When a neutral O vacancy (VO) in Al16 La15 O48 (space group R32) is calculated with r²SCAN, the change of the net moment by a vacancy is 0.00 μB.
We ran r²SCAN on a neutral O vacancy (VO) in Ag8 Ir8 O27 (space group R3m) and found that its change of the net moment by a vacancy is 0.00 μB.
When a neutral N vacancy (VN) in Ac2 N3 Sc1 (space group C2/c) is calculated with r²SCAN, the change of the net moment by a vacancy is 1 μB.
We ran r²SCAN on a neutral N vacancy (VN) in Be2 Mg1 N2 (space group P$\bar{3}$m1) and found that its change of the net moment by a vacancy is 1 μB.
We ran r²SCAN on a neutral Ni vacancy (VNi) in Hf2 Ni3 Pd3 (space group P6$_3$/mmc) and found that its change of the net moment by a vacancy is 0.00 μB.
We ran r²SCAN on a neutral N vacancy in TmHfN2 (space group R-3m) (remark: 4f moments left out) and found that its change of the net moment by a vacancy is 0.00 μB.
We ran r²SCAN on a neutral Al vacancy (VAl) in Al1 C3 Ti2 W2 (space group R$\bar{3}$m) and found that its change of the net moment by a vacancy is 0.00 μB.
We ran r²SCAN on a neutral vanadium vacancy (Vac$_{V}$) in Ba3 O19 V6 (space group P1) and found that its change of the net moment by a vacancy is 1 μB.
When a neutral Bi vacancy in La3Bi5O12 (space group I-43m) is calculated with r²SCAN, the change of the net moment by a vacancy is 1 μB.
We ran r2SCAN+U on a neutral vanadium vacancy (Vac$_{V}$) in Al1 Li1 Mg2 O8 V4 (space group I$\bar{4}$2d) and found that its change of the net moment by a vacancy is 1.02 μB.
We ran r²SCAN on a neutral O vacancy (Vac$_{O}$) in Hf1 O18 V11 (space group P1) and found that its change of the net moment by a vacancy is -0.23 μB.
When a neutral Sr vacancy (VSr) in Sn1 Sr1 Te2 (space group Pmn2$_1$) is calculated with r²SCAN, the change of the net moment by a vacancy is 0.00 μB.